With DFT (PBEsol), we obtain for orthorhombic Cu₅Pd₃ (Cmmm, orthorhombic) (+2.4% [001] uniaxial strain, lateral dimensions fixed) a min. optical phonon freq. at Γ (imag. as negative) of 65.03 cm^-1. With HSE06 hybrid DFT, we obtain for tetragonal AuBa₂CuO₄ (P4/mmm, tetragonal) a min. optical phonon freq. at Γ (imag. as negative) of 69.22 cm^-1. With r2SCAN meta-GGA, we obtain for orthorhombic AuLaS₂ (Pmma, orthorhombic) a min. optical phonon freq. at Γ (imag. as negative) of 29.87 cm^-1. Calculations on orthorhombic CaS₃ (Aea2, orthorhombic) ((001) plane strained biaxially by -1.5%) with GAM yield a min. optical phonon freq. at Γ (imag. as negative) of 32.11 cm^-1, a mean electronic dielectric constant ε_∞ of 5.018 and a direction-averaged n(0) of 2.240. Calculations on hexagonal AsBeCs (P6̄m2, hexagonal) with WC yield a min. optical phonon freq. at Γ (imag. as negative) of 70.42 cm^-1. Calculations on tetragonal AuCl₄Cs₅ (I4/mmm, tetragonal) with r2SCAN meta-GGA yield a min. optical phonon freq. at Γ (imag. as negative) of 13.80 cm^-1, a mean electronic dielectric constant ε_∞ of 2.597, a direction-averaged n(0) of 1.612 and a n_e − n_o of -0.034. With DFT (PBEsol), we obtain for orthorhombic Br₄Cu₂KLi (I222, orthorhombic) a min. optical phonon freq. at Γ (imag. as negative) of 28.69 cm^-1. With HSE06 hybrid DFT, we obtain for orthorhombic Ca₂Ga₃ (Immm, orthorhombic) a min. optical phonon freq. at Γ (imag. as negative) of 36.98 cm^-1. With HSE06 hybrid DFT, we obtain for trigonal Al₃AsGaN₃ (P3m1, trigonal) (ε_biax = -2.4% in the (0001) plane, all other strains zero) a min. optical phonon freq. at Γ (imag. as negative) of 46.75 cm^-1. Calculations on ZrNi2As2 (P-3m1) with PET-OMat-S (machine-learned potential) yield a min. optical phonon freq. at Γ (imag. as negative) of 95.36 cm^-1. Calculations on tetragonal PdTa (P4/nmm, tetragonal) (+1.6% [100] uniaxial strain, lateral dimensions fixed) with HISS yield a min. optical phonon freq. at Γ (imag. as negative) of 138.8 cm^-1. With r2SCAN meta-GGA, we obtain for InAl3Sb4 (P3m1) a min. optical phonon freq. at Γ (imag. as negative) of 34.63 cm^-1. Calculations on Ag2NiAl3 (P4/mmm) with SevenNet-0 (machine-learned potential) (remark: doubtful: it relaxed to a cell whose proportions differ from the given one's by over 8%) yield a min. optical phonon freq. at Γ (imag. as negative) of 17.32 cm^-1. With HSE06 hybrid DFT, we obtain for cubic Ca₃GaO (Pm3̄m, cubic) ((001) plane strained biaxially by +1.6%) (remark: doubtful) a min. optical phonon freq. at Γ (imag. as negative) of 105.8 cm^-1. With PET-OMAD-S (machine-learned potential), we obtain for orthorhombic CNNb₃Ta (Imm2, orthorhombic) a min. optical phonon freq. at Γ (imag. as negative) of 132.1 cm^-1. With r²SCAN+D3(BJ), we obtain for tetragonal Na₂NbO₄Tl (I4̄2m, tetragonal) ((001) plane strained biaxially by -3%) a min. optical phonon freq. at Γ (imag. as negative) of 39.29 cm^-1, a mean electronic dielectric constant ε_∞ of 3.673, a direction-averaged n(0) of 1.916 and a n_e − n_o of -0.076.